At the SOGGA level, a sheet of TaSnPtS₆ (Cm, #8) (2 layers) shows a computed band gap of 0.0 eV.